DFT results

Formula	System	Method	Result
SiBr3N(CH3)2/NbSi2(10-12) (Si-terminated)	-	rev-vdW-DF2	zero-point energy change on adsorption 0.02 eV; net Bader charge on the adsorbate 0.01 e; work function change on adsorption (one adsorbate per 1.53 nm²) -0.69 eV; highest harmonic wavenumber of the adsorbate 3033 cm-1
H2O/Mo5Si3(110) (Si-terminated)	-	rev-vdW-DF2	zero-point energy change on adsorption 0.07 eV; net Bader charge on the adsorbate -0.02 e; work function change on adsorption (one adsorbate per 1.01 nm²) -0.43 eV; highest harmonic wavenumber of the adsorbate 3575 cm-1
CH2CHCCH adsorbed on Co/Si-terminated CoSi2(110)	-	rev-vdW-DF2	zero-point energy change on adsorption 0.07 eV; net Bader charge on the adsorbate -1.51 e; work function change on adsorption (one adsorbate per 1.21 nm²) -0.40 eV; highest harmonic wavenumber of the adsorbate 3102 cm-1
cyclic C(CH3)CH2CH2CH2CH2CH adsorbed on the Mo(110) surface	-	rev-vdW-DF2	zero-point energy change on adsorption -0.11 eV; net Bader charge on the adsorbate -0.70 e; work function change on adsorption (one adsorbate per 1.12 nm²) -0.97 eV; highest harmonic wavenumber of the adsorbate 2990 cm-1
CF4 on Rh(111)	-	rev-vdW-DF2	zero-point energy change on adsorption 0.02 eV; net Bader charge on the adsorbate -0.04 e; work function change on adsorption (one adsorbate per 1.01 nm²) -0.09 eV; highest harmonic wavenumber of the adsorbate 1189 cm-1
SiF3N(CH3)2(ads) on hex. MoSi2(10-11) (Si-term.)	-	rev-vdW-DF2	zero-point energy change on adsorption 0.02 eV; net Bader charge on the adsorbate -0.04 e; work function change on adsorption (one adsorbate per 1.07 nm²) -0.18 eV; highest harmonic wavenumber of the adsorbate 3015 cm-1
CH3CH2CH3 adsorbed on Si-terminated TiSi2(111) (Strukturbericht C54)	-	rev-vdW-DF2	zero-point energy change on adsorption 0.01 eV; net Bader charge on the adsorbate -0.05 e; work function change on adsorption (one adsorbate per 1.36 nm²) -0.07 eV; highest harmonic wavenumber of the adsorbate 2993 cm-1
Al(N(CH3)2)2(Me-amd) adsorbed on Al/Sc-terminated Al3Sc(111)	Me-amd: N,N'-dimethylacetamidinate	rev-vdW-DF2	zero-point energy change on adsorption 0.07 eV; net Bader charge on the adsorbate -0.34 e; work function change on adsorption (one adsorbate per 2.03 nm²) -1.20 eV; highest harmonic wavenumber of the adsorbate 3061 cm-1
Ru(cymene)(chd) adsorbed on Ru(10-11)	chd: 1,3-cyclohexadiene, cymene: p-cymene	rev-vdW-DF2	zero-point energy change on adsorption -0.14 eV; net Bader charge on the adsorbate -0.13 e; work function change on adsorption (one adsorbate per 1.59 nm²) -1.23 eV; highest harmonic wavenumber of the adsorbate 3083 cm-1
CpH adsorbed on Ir(211)	-	rev-vdW-DF2	zero-point energy change on adsorption 0.06 eV; net Bader charge on the adsorbate -0.05 e; work function change on adsorption (one adsorbate per 1.09 nm²) -0.83 eV; highest harmonic wavenumber of the adsorbate 3098 cm-1
Al(CH3CH(CH2)CH3)2Cp adsorbed on Al-terminated θ-CuAl2(001)	-	rev-vdW-DF2	zero-point energy change on adsorption -0.08 eV; net Bader charge on the adsorbate -1.39 e; work function change on adsorption (one adsorbate per 1.83 nm²) -0.06 eV; highest harmonic wavenumber of the adsorbate 3086 cm-1
Al(CH3)ClF/Al3Ti(110) (Al-terminated)	-	rev-vdW-DF2	zero-point energy change on adsorption 0 eV; net Bader charge on the adsorbate -1.04 e; work function change on adsorption (one adsorbate per 1.4 nm²) 0.27 eV; highest harmonic wavenumber of the adsorbate 2997 cm-1